According to GGA-PBEsol, RaSrBr4 (R-3m) (+2% biaxial strain in the (0001) plane) has a static ε_r of 9.3.

At the GGA-PBEsol level, cubic Ba2MgTeO6 (No. 225) shows a static ε_r of 15.2.

According to GGA-PBEsol, InAl2As2P (Cm) (remark: doubtful) has a static ε_r of 12.7.

According to r²SCAN, Co4P4SeS3 (R3) (-1.2% biaxial strain in the (10-10) plane) has a static ε_r of 21.3.

At the GGA-PBEsol level, Y2In2SeS5 (P1) shows a static ε_r of 19.8.

At the GGA-PBEsol level, tetragonal CsLi2TeBr (No. 107) shows a static ε_r of 8.9.

According to GGA-PBEsol, wurtzite-stannite CZSiS (+0.75% [001] uniaxial strain) has a static ε_r of 9.7.

According to GGA-PBEsol, tetragonal BeZnS2 (No. 115) has a static ε_r of 8.3.

At the GGA-PBEsol level, monoclinic K3RbGe2As4 (No. 8) (remark: doubtful) shows a static ε_r of 12.5.

At the GGA-PBEsol level, monoclinic palladium(II) selenate (PdSeO4) (No. 15) (+2.4% [100] uniaxial strain) shows a static ε_r of 6.3.

At the GGA-PBEsol level, MgCd3S3Se (P3m1) (remark: doubtful) shows a static ε_r of 9.1.

According to r²SCAN, monoclinic Rb2YScSe4 (No. 10) (uniaxially strained by +2.4% along [001], zero transverse strain) has a static ε_r of 13.5.

According to r²SCAN, monoclinic MgGeAs2O8 (No. 12) (at the lattice parameters of MgGeP2O8) has a static ε_r of 8.7.

At the r²SCAN level, tetragonal Rb2AsOF5 (No. 107) ((110) in-plane biaxial strain of +1%, no out-of-plane cell relaxation) shows a static ε_r of 5.1.

According to r²SCAN, cubic sodium hexafluorotantalate (NaTaF6) (No. 225) has a static ε_r of 3.8.

At the GGA-PBEsol level, hexagonal RbIn2TlSe4 (No. 187) (ε_biax = +1% in the (10-10) plane) (remark: doubtful) shows a static ε_r of 21.0.

According to GGA-PBEsol, InAl4N5 (R-3m) has a static ε_r of 22.6.

At the GGA-PBEsol level, Ca4TeSe3 (R-3m) shows a static ε_r of 12.3.

At the GGA-PBEsol level, orthorhombic Cu2CdHfSe2Te2 (No. 42) (remark: doubtful) shows a static ε_r of 13.7.

At the GGA-PBEsol level, H4PbNCl3 (R3) (+3.38% shear strain between [1-100] and [0001]) shows a static ε_r of 15.8.

According to GGA-PBEsol, CaZn2SO6 (R-3) has a static ε_r of 12.6.

At the r²SCAN+D4 level, tetragonal BeCu2SiS4 (No. 121) (ε_biax = +3% in the (100) plane) shows a static ε_r of 8.7.

According to PBEsol+U, cubic aluminium orthovanadate (AlVO4) (No. 216) has a static ε_r of 4.5.

According to r²SCAN, trigonal CsYBiH (No. 156) (at the lattice parameters of CsInBiH) has a static ε_r of 8.0.

According to GGA-PBEsol, triclinic Cs2Bi2O5 (No. 1) has a static ε_r of 13.5.

At the GGA-PBEsol level, monoclinic ordered Sn0.5Ge0.5Se2 (No. 5) (remark: doubtful) shows a static ε_r of 12.8.

At the GGA-PBEsol level, hexagonal AgCuGa2O4 (No. 187) (remark: doubtful) shows a static ε_r of 10.9.

At the r²SCAN level, monoclinic CaHfGeO5 (No. 15) shows a static ε_r of 21.5.

According to GGA-PBEsol, orthorhombic K2Li4BiSb (No. 25) (remark: doubtful) has a static ε_r of 12.1.

At the r²SCAN level, tetragonal HfZr2PbO8 (No. 121) shows a static ε_r of 72.7.

At the r²SCAN level, orthorhombic CsRbNa2Ti2O6 (No. 38) shows a static ε_r of 10.4.

According to r²SCAN, hexagonal delafossite YCuO2 (-0.8% [0001] uniaxial strain) has a static ε_r of 10.3.